## substitutional Zn on an Al site near the amorphous Al2O3/amorphous InGa3Zn2O8 interface, 5.2 Å into the amorphous Al2O3 from interface 1, at a site bonded to 6 O
HSE06 results
remark: one site in one model; shallow levels aren't counted
energetically favored charge state with the Fermi level at the top of the valence band of amorphous InGa3Zn2O8: 0.00 e
q(EF = E_CBM), a-InGa3Zn2O8: -1 e

## missing O atom with N added, near the boundary of amorphous HfO2 on amorphous InGa3Zn2O8, 2.5 Å into the amorphous InGa3Zn2O8 from interface 1
HSE06 results
remark: one site in one model; shallow levels aren't counted; includes a wider rearrangement of the stack; a more oxidized form may be more stable; its depth differs with its charge
energetically favored charge state with the Fermi level at the top of the valence band of amorphous InGa3Zn2O8: 5 e